Formula, System, Functional, ¹⁷O principal hyperfine coupling constant (smallest in magnitude) [MHz], Intermediate-magnitude principal value of the ¹⁷O hyperfine tensor [MHz], ¹⁷O A-tensor eigenvalue of largest magnitude [MHz], Core contribution to the ¹⁷O Fermi contact term [MHz]
baddeleyite-type hafnia, "indium incorporated on the hafnium sublattice complexed with nitrogen incorporated on the oxygen sublattice, charge +1, spin 1/2, on the O site with 3 Hf at a mean 2.08 Å, about C1 symmetry, nucleus: O with 1 N at 1.39 Å and 3 Hf at 2.24 to 2.29 Å, 1.39 Å from the atom with the most spin", HSE06, 6.59, 10.3, -54.9, 15.1
alpha-aluminum oxide, "hafnium incorporated on the aluminum sublattice complexed with zirconium incorporated on the aluminum sublattice, charge -1, spin 1/2, about C1 symmetry, nucleus: O with 2 Al at 1.74 to 1.84 Å, 1 Hf at 2.07 Å and 1 Zr at 2.14 Å, 2.14 Å from the atom with the most spin", HSE06, 4.63, 5.01, -6.28, 2.59